First-principles data

bismuthinite (Bi₂S₃) [Pnma] was studied in RPBE (remark: it relaxed far from the starting structure), where its NAC-corrected ω_max at Γ equals 296 cm^-1.

Within AM05, inverse spinel MgFe₂O₄ [Imma] (remark: the same as without the splitting, since it is a metal in AM05) is found to have a NAC-corrected ω_max at Γ of 618 cm^-1.

zero-dimensional perovskite Cs₄PbBr₆ was studied in r2SCAN+rVV10, harmonic, where its NAC-corrected ω_max at Γ equals 131 cm^-1.

Within r2SCAN+D4, cubic Cs₂NaFeCl₆ (remark: with HSE06's ε∞) is found to have a NAC-corrected ω_max at Γ of 298 cm^-1.

Within r²SCAN, Ta4AlC3 [P63/mmc] (remark: the same as without the splitting, since it is a metal in r²SCAN) is found to have a NAC-corrected ω_max at Γ of 680 cm^-1.

zinc oxide (ZnO) was studied in BLYP, where its NAC-corrected ω_max at Γ equals 509 cm^-1. In the lab, it shows a zone-centre LO phonon of 590 cm⁻¹ (wurtzite).

rubidium iron molybdenum oxide (RbFeMo₂O₈) [P3̄m1] was studied in BLYP, where its NAC-corrected ω_max at Γ equals 912 cm^-1.

delafossite CuCrO₂ was studied in r2SCAN+U, with HSE06's ε∞, where its NAC-corrected ω_max at Γ equals 776 cm^-1.

delafossite LaCuO₂ was studied in HSE06+D3, where its NAC-corrected ω_max at Γ equals 719 cm^-1.

rhombohedral Bi2Te3 [R-3m] was studied in revPBE (remark: it relaxed far from the starting structure), where its NAC-corrected ω_max at Γ equals 139 cm^-1.

α-MoO3 [Pnma] was studied in HSE06+D3 (remark: D3 may have made this false), where its NAC-corrected ω_max at Γ equals 1110 cm^-1.

Within HSE06+D3, rock salt EuSe is found to have a NAC-corrected ω_max at Γ of 185 cm^-1 and a LO(Γ) frequency of 185 cm^-1. In experiments on it, the zone-centre LO phonon is 182 cm⁻¹ (cubic, 300 K, IR measurement).

9R-BaRuO₃ was studied in GGA-PBE (remark: the same as without the splitting, since it is a metal in PBE), where its NAC-corrected ω_max at Γ equals 615 cm^-1.

ErPO4 [I41/amd] was studied in r2SCAN+rVV10, where its NAC-corrected ω_max at Γ equals 1197 cm^-1.

Within r2SCAN0, B2 CsI is found to have a NAC-corrected ω_max at Γ of 86.1 cm^-1 and a LO(Γ) frequency of 86.1 cm^-1. As measured, it has a zone-centre LO phonon of 85 cm⁻¹ (CsCl type, infrared reflectivity oscillator fit).

brucite Mg(OH)₂ [P3̄m1] was studied in r2SCAN+rVV10, harmonic, where its NAC-corrected ω_max at Γ equals 3844 cm^-1.

Within r2SCAN+D3, rock salt LiCl is found to have a NAC-corrected ω_max at Γ of 412 cm^-1 and a LO(Γ) frequency of 412 cm^-1. Experiment gives LiCl (Fm-3m) a zone-centre LO phonon of 398 cm⁻¹ (derived from TO frequency and measured dielectric constants, Lyddane-Sachs-Teller relation).

BiTeI [P3m1] was studied in r2SCAN+rVV10, where its NAC-corrected ω_max at Γ equals 156 cm^-1.

hexagonal close-packed Zn was studied in r2SCAN+D3 (remark: the same as without the splitting, since it has no polar mode), where its NAC-corrected ω_max at Γ equals 169 cm^-1.

Within PBEsol, harmonic, on the crystal relaxed again in that, aluminum nitride (AlN) is found to have a NAC-corrected ω_max at Γ of 895 cm^-1. In experiments on it, the zone-centre LO phonon is 895 cm⁻¹ (wurtzite, E1 (E perpendicular to c)).

Within r2SCAN+D3, neodymium vanadium oxide (NdVO₄) [I4₁/amd] is found to have a NAC-corrected ω_max at Γ of 960 cm^-1.

Within LDA, RbClO3 [R3m] is found to have a NAC-corrected ω_max at Γ of 1019 cm^-1.

Within HSE06+D3, scheelite LiYF₄ is found to have a NAC-corrected ω_max at Γ of 598 cm^-1.

Within GGA-PBE, NaCl-type LaS (remark: the same as without the splitting, since it is a metal in PBE) is found to have a NAC-corrected ω_max at Γ of 252 cm^-1.

rubidium zirconium fluoride (Rb₂ZrF₆) [P3̄m1] was studied in GGA-PBE, where its NAC-corrected ω_max at Γ equals 553 cm^-1.

orthorhombic YFeO₃ was studied in r2SCAN+U (remark: with HSE06's ε∞), where its NAC-corrected ω_max at Γ equals 673 cm^-1.

Within HSE, scheelite-type BaWO₄ is found to have a NAC-corrected ω_max at Γ of 959 cm^-1.

zinc selenide (ZnSe) was studied in RPBE, where its NAC-corrected ω_max at Γ equals 228 cm^-1 and its LO(Γ) frequency equals 228 cm^-1. In experiments on it, the zone-centre LO phonon is 253 cm⁻¹ (cubic, 298 K, Raman scattering).

tin arsenide (Sn₄As₃) [R3̄m] was studied in MS2 (remark: the same as without the splitting, since it is a metal in MS2), where its NAC-corrected ω_max at Γ equals 165 cm^-1.

Within B3LYP, 3C-SiC is found to have a NAC-corrected ω_max at Γ of 979 cm^-1 and a LO(Γ) frequency of 979 cm^-1. When it is measured, the zone-centre LO phonon is 970 cm⁻¹ (β).

zincochromite (ZnCr₂O₄) was studied in r2SCAN+D4 (remark: with HSE06's ε∞), where its NAC-corrected ω_max at Γ equals 720 cm^-1.

1T-VSe₂ was studied in vdW-DF2 (remark: the same as without the splitting, since it is a metal in vdW-DF2), where its NAC-corrected ω_max at Γ equals 262 cm^-1.